Calculated properties

gas-phase dissociative ionization e⁻ + InMe3(thf) → InMe2(thf)⁺ + CH3 + 2 e⁻, thf: tetrahydrofuran by B2GP-PLYP-D3(BJ)//ωB97X-D3(BJ) (remark: not checked against measurements) -> 0 K thermochemical limit for the reaction 7.54 eV